Computed values

Compound  Symmetry  Method  D_calc [g/cm^3]  Decomposition energy (negative if stable) [meV atom⁻¹]  Cohesion energy [eV per atom]
TlH3S2  Pmma, #51  r2SCAN+rVV10  3.69  58  2.77